First-principles data

Compound & Symmetry & System & expt. & Method & Remark & r2SCAN superconducting T_c for n-type doping of 0.1 electrons/atom [K] & r2SCAN-based critical temperature for superconductivity in anisotropic theory under n-type doping of 0.1 electrons per atom [K] & e-ph coupling parameter for 0.1 excess electrons per atom using the r²SCAN functional & Logarithmic average phonon frequency ω_log at a doping of 0.1 electrons per atom in r2SCAN [meV] \\
\hline
cubic GeO2 (germanium(IV) oxide) & #217 & carriers: electrons, per-atom: 0.1 & - & r²SCAN & - & 0.0 & 0.0 & 0.28 & 21.8 \\
Sb2Te3 & R-3m & carriers: electrons, per-atom: 0.1 & Sb2Te3 (monoclinic C2/m): superconducting temperature = 2 K (polycrystal, metastable phase quenched from high pressure and temperature) & r²SCAN & the doped crystal may be unstable & 11.3 & 11.7 & 1.80 & 4.4 \\
tetragonal Ca2H2Te & #139 & carriers: electrons, per-atom: 0.1 & - & r²SCAN & - & 0.0 & 0.0 & 0.22 & 20.0 \\
tetragonal Ga2CdSiAs4 & #121 & carriers: electrons, per-atom: 0.1 & - & r²SCAN & - & 6.7 & 6.9 & 1.06 & 7.5 \\